DFT results

With PBEsol on HSE06 geometries, we obtain for a ruthenium atom occupying a gallium lattice site in wurtzite GaN (P63mc, no. 186) (charge -1, spin 2, about Cs symmetry, nucleus: Ga with 4 N at 1.95 Å, 5.22 Å from the atom with the most spin) (remark: the ground state is unsure; the isotropic part lacks core polarization) a ⁶⁹Ga isotropic hyperfine coupling of 8.96 MHz and an anisotropic part (A∥ − a_iso)/2 of the ⁶⁹Ga hyperfine interaction of 0.44 MHz.